First-principles data

compound  space group  case  functional  remark  result
protolytic elimination of HBr from BBr$_{3}$ + CH$_{3}$SH to form BBr$_{2}$SCH$_{3}$ in the gas phase  -  -  PBE0-D3(BJ)//ωB97X-D3(BJ)  -  enthalpy of reaction at 298 K -22.8 kJ mol⁻¹
wurtzite GaN  P63mc  As on N's site next to a vacancy of Ga, charge -3  DFT-r2SCAN  -  average Bader charge of 2 N atoms 2.5 Å from the defect center -1.60 e; Bader charge on a single N atom at 2.6 Å from the defect centre -1.61 e; average Bader charge of 3 Ga atoms 2.7 Å from the defect center 1.26 e; Bader charge on a single Ga atom at 3.1 Å from the defect centre 1.62 e; average Bader charge of 4 Ga atoms 3.2 Å from the defect center 1.61 e; average Bader charge of 2 Ga atoms 3.5 Å from the defect center 1.62 e
(100) silicon with a 2×1 dimer reconstruction and every dimer atom singly H-terminated  -  etch step (*Si)2(*SiH)Si• + CH3Cl(g) → (*Si)2(*SiH)SiCl + CH3(g) (the dangling bond taking Cl from CH3Cl), 1.18 nm² cell  rev-vdW-DF2//r2SCAN+rVV10  not checked against measurements  initial-state adsorption energy E$_{ad}$ (negative for binding) -0.25 eV; overall reaction energy (isolated reactants to isolated products) -0.40 eV; ΔE (separated reactants → adsorbed products) -0.47 eV; desorption energy of the gas-phase product 0.07 eV
2H-aluminum nitride  -  Ca on the Al site next to interstitial H, net spin 1 μB at charge +1 and 0 μB at charge 0  DFT-HSE06  the carrier changes its orbital on the way; such barriers missed their lab check, and real ones can be far lower  Marcus-theory energy barrier to hole capture, initial charge 0 0.02 eV
titanium trialuminide  I4/mmm, no. 139  Mn diffusion via vacancies, starting from Mn on Al's site and a vacancy of Al, whose lowest pair has Mn moved to Ti's site  optB86b-vdW on r2SCAN geometries  not checked against measurements; a lower, disordered structure isn't counted; an upper bound; activation energies built on it missed their lab check  barrier to migration parallel to the (001) plane 0.93 eV; upper bound on the barrier to 3D long-range migration, E$_{m}$ 1.38 eV; E$_{saddle}$,max (solute hops) − E$_{min}$ (solute–vacancy pair) 0.85 eV
a-InGaO (In:Ga = 1:2)  -  O atom (neighbours Ga at 1.83 Å (which has 4 O), Ga at 1.85 Å (4 O), In at 2.09 Å (6 O); 3.5 Å from the defect) at an O vacancy (charge +2; the missing O was bonded to 1 In and 2 Ga; nearest metals In at 2.4 Å, Ga at 2.5 Å, Ga at 2.6 Å, Ga at 2.8 Å and Ga at 3.2 Å)  HSE06 ΔSCF on r2SCAN geometries  not checked against measurements; a learned potential made the glass; includes a lasting rearrangement of the glass; without the cell's charged background, about 0.2 eV higher per unit of positive charge  O 1s core-level binding energy shift relative to the O average in the defect-free film 0.06 eV
O-site vacancy in 5:1 In:La amorphous oxide (cation atomic ratio)  -  mean over sites  HISS  a learned potential made the glass; not checked against measurements  lowest vacancy hopping barrier for a single hop in the +2 charge state 0.33 eV
Pd(111) (clean surface)  -  ordered monolayer of the thiol C6H6S (R-SH → RS* + ½ H2, R = phenyl), 5.09 molecules per nm², 2 per cell  rev-vdW-DF2  this kind of calculation missed its lab check; r2SCAN+rVV10's magnetism here may be an artefact; such changes were mostly too negative  ΔWF upon coating -2.25 eV